Task: estimate the scalar-relativistic Hartree-Fock result for an isolated pair of neutral H and Ga atoms (lowest electronic state found, relative to the separate atoms) (remark: not checked against measurements).
Answer: two-body interaction energy at 0.25 Å separation 413.7 eV, two-body interaction energy at 0.3 Å separation 266.7 eV, two-body interaction energy at 0.35 Å separation 179.5 eV, two-body interaction energy at 0.4 Å separation 125.9 eV, two-body interaction energy at 0.45 Å separation 91.41 eV and two-body interaction energy at 0.5 Å separation 68.36 eV